Computed values

rhombohedral La<sub>2</sub>NiMnO<sub>6</sub> [No. 148]; HSE06 hybrid DFT; calculated bandgap energy 2.94 eV [lab value: La2NiMnO6 (phase not stated): band gap 1.08 eV (direct)]
ScNiP (101) surface [No. 62], ISPIN = 1; r2SCAN meta-GGA; surface formation energy 1.67 J m⁻²
Ca2ZrO4 [Pbam]; r²SCAN (on a learned potential's structures, which DFT didn't relax again where its forces were small, with any size correction from that potential's own relaxations); interstitial H migration barrier along the lowest-energy path 0.445 eV
Ag<sub>3</sub>PSe<sub>4</sub> [No. 31]; a search for surface states (r²SCAN); calculated energy depth to which empty surface states extend into the bandgap 0.00 eV; calculated in-gap extent of occupied surface states above the bulk VBM 0.10 eV; calculated total extent of surface states into the band gap 0.10 eV
Ag<sub>4</sub>HgGe<sub>2</sub>S<sub>7</sub> (11-1) surface [No. 9]; r2SCAN meta-GGA; surface formation energy 0.27 J m⁻²
γ-SnF<sub>2</sub> [No. 92]; r2SCAN meta-GGA; position of the hole polaron level relative to the valence band edge 2.34 eV; self-trapped hole (STH) binding energy 0.76 eV
BiF<sub>3</sub> [No. 62]; HSE06 hybrid DFT; calculated E<sub>g</sub>^dir 6.27 eV
Cd<sub>7</sub>Zn<sub>8</sub>SnSe<sub>8</sub>S<sub>8</sub> [No. 1]; r2SCAN meta-GGA; magnetic moment per atom 0.00 Bohr magnetons per atom